DFT results

Q: What does DFT (LDA) give for VSnSe4 (space group P2/m)?
A: The near-Fermi-level density of states (DOS, window half-width ≈ 0.4 eV) is 0.673 states/eV per atom, the spin polarization near E_F is 41.51 % and the largest atomic spin magnetic moment is 0.822 Bohr magnetons.

Q: What does mBEEF give for a substitutional zinc impurity at the copper site (next to 2 Cu and 10 Pt) in Pt2Cu (space group C2/m) (25% Zn)?
A: The near-Fermi-level density of states (DOS, window half-width ≈ 0.4 eV) is 0.760 states/eV per atom.

Task: estimate the r2SCAN+SOC result for Sr substituting for Y in YNi2Zn3 (space group P6/mmm) (1 in 6).
Answer: near-Fermi-level density of states (DOS, window half-width ≈ 0.4 eV) 0.558 states/eV per atom

Q: What does DFT-HSE06 give for a substitutional silicon impurity at the germanium site in MnFeGe (space group Pnma) (12.5% Si)?
A: The near-Fermi-level density of states (DOS, window half-width ≈ 0.4 eV) is 0.281 states/eV per atom, the spin polarization near E_F is -0.16 %, the net magnetic moment of the simulation cell (spin only) is 44.48 Bohr magnetons and the largest atomic spin magnetic moment is 3.607 Bohr magnetons.

Task: estimate the DFT-PBEsol result for a neutral N interstitial in Hf4BN3 (space group Pm-3m) (32-atom cell).
Answer: near-Fermi-level density of states (DOS, window half-width ≈ 0.4 eV) 0.247 states/eV per atom

Task: estimate the rev-vdW-DF2 result for a substitutional tellurium impurity at the molybdenum site in cubic perovskite BaMoO3 (12.5% Te) (remark: doubtful: the cell's symmetry or starting geometry may have kept it from a lower structure).
Answer: near-Fermi-level density of states (DOS, window half-width ≈ 0.4 eV) 0.377 states/eV per atom

Task: estimate the HSE12s result for a substitutional aluminum impurity at the gallium site (site 2 of 5) in Ba2CuGa7 (space group Cmm2) (1 in 21) (remark: doubtful).
Answer: near-Fermi-level density of states (DOS, window half-width ≈ 0.4 eV) 0.301 states/eV per atom

Task: estimate the DFT-r2SCAN result for Sc12TiIn3 (space group P4/mmm).
Answer: near-Fermi-level density of states (DOS, window half-width ≈ 0.4 eV) 1.356 states/eV per atom

Task: estimate the DFT-r2SCAN result for CaCu3O4 (space group Cmmm).
Answer: near-Fermi-level density of states (DOS, window half-width ≈ 0.4 eV) 0.053 states/eV per atom, spin polarization near E_F 39.92 % and largest atomic spin magnetic moment 0.528 Bohr magnetons

Q: What does DFT-r2SCAN give for Mn2AlSi (space group P4/mmm)?
A: The near-Fermi-level density of states (DOS, window half-width ≈ 0.4 eV) is 0.674 states/eV per atom, the spin polarization near E_F is -71.53 % and the largest atomic spin magnetic moment is 1.442 Bohr magnetons.

Q: What does DFT (LDA) give for Sc5BiSe4 (space group Immm)?
A: The near-Fermi-level density of states (DOS, window half-width ≈ 0.4 eV) is 0.604 states/eV per atom.

Task: estimate the DFT-PBEsol result for IrRh2Al8 (space group P1).
Answer: near-Fermi-level density of states (DOS, window half-width ≈ 0.4 eV) 0.337 states/eV per atom

Q: What does TM give for RuCu3Al4 (space group P4/mmm)?
A: The near-Fermi-level density of states (DOS, window half-width ≈ 0.4 eV) is 0.347 states/eV per atom.

Q: What does DFT-PBEsol give for a neutral silver-on-gold antisite in Au3Ag2Bi3 (space group P6_3/mcm) (32-atom cell)?
A: The near-Fermi-level density of states (DOS, window half-width ≈ 0.4 eV) is 0.371 states/eV per atom.

Task: estimate the vdW-DF2 result for a neutral selenium-on-titanium antisite (site 1 of 2) in Ti4SnC2Se (space group P-6m2) (32-atom cell).
Answer: near-Fermi-level density of states (DOS, window half-width ≈ 0.4 eV) 0.489 states/eV per atom

Q: What does HISS give for Ti5Cu3Al2 (space group P3m1)?
A: The near-Fermi-level density of states (DOS, window half-width ≈ 0.4 eV) is 0.483 states/eV per atom.